DFT results

compound & space group & system & method & remark & result \\
\hline
Hf$_2$NiC(001) slab & No. 63 & d$_{slab}$ = 5.1 Å & HSE06 & - & calculated band gap 0.0 eV \\
Ti2MnSe6 & C2/m & In substituting for Ti, 1 in 6 & r²SCAN & doubtful: it includes the strain energy of another functional's geometry & substitutional energy 3.0 eV \\
Ga6PSb5 & Pm & Si substituting for Ga (site 2 of 6), 1 in 12 & r²SCAN & - & electronic density of states near the Fermi level (within about 0.4 eV) 0.081 states/eV per atom \\
Ti$_2$PtAl$_3$ & No. 194 & - & r²SCAN & doubtful: it includes the strain energy of another functional's geometry & formation energy per atom -0.8 eV per atom \\
GaAl$_2$P$_2$Sb(100) slab & No. 119 & d$_{slab}$ = 8.0 Å & r2SCAN+SOC & - & calculated band gap 0.9 eV \\
rock-salt scandium(III) nitride & - & - & GGA-PBEsol & - & electronic density of states near the Fermi level (within about 0.4 eV) 0.037 states/eV per atom \\
PdPtBi$_2$ & No. 164 & - & PET-OMat-S (machine-learned potential) & - & average volume per atom 23 A^3/atom \\
Ba$_3$Mg$_4$La & No. 123 & - & PET-OMAD-S (machine-learned potential) & - & average volume per atom 36 A^3/atom \\
Mn4CoNiAl2 & P-4m2 & - & r²SCAN & - & electronic density of states near the Fermi level (within about 0.4 eV) 0.839 states/eV per atom; spin polarization around the Fermi energy -55.05 %; largest atomic spin magnetic moment 3.518 μB \\
PtCuZn$_3$ & No. 15 & - & HISS & - & calculated band gap 0.0 eV \\
Y$_2$PtTe(10$\bar{1}$0) slab & No. 166 & d$_{slab}$ = 10.6 Å & r²SCAN & - & γ$_{surf}$ 1.1 J/m² \\
RhAl$_3$ & No. 136 & $\mathrm{Ga_{Al}}$ center (2-fold site), 1/24 substitution & BEEF-vdW & - & electronic density of states near the Fermi level (within about 0.4 eV) 0.223 states/eV per atom \\